DFT results

With DFT-HSE06, we obtain for rhombohedral B2LuO6Rh (space group R-3) a calculated minimum direct band gap of 4.09 eV.
With DFT-HSE06, we obtain for Tl2GeBr6 (space group Fm-3m) a calculated minimum direct band gap of 1.38 eV.
With DFT-PBE, we obtain for tetragonal CdK2O2 (space group I4/mmm) a calculated minimum direct band gap of 1.71 eV.
Calculations on tetragonal GdOF (gadolinium oxyfluoride) (space group I4/m) with DFT-r2SCAN yield a calculated minimum direct band gap of 5.00 eV.
Calculations on tetragonal F12K2Ti3 (space group I4mm) with r2SCAN+U yield a calculated minimum direct band gap of 1.40 eV.
With DFT-HSE06, we obtain for orthorhombic F2InO2Tl (space group F222) a calculated minimum direct band gap of 1.77 eV.
With DFT-HSE06, we obtain for tetragonal I4K2Pt (space group P4/mmm) a calculated minimum direct band gap of 2.31 eV.
With DFT-HSE06, we obtain for antiperovskite BiMg3N a calculated minimum direct band gap of 1.47 eV.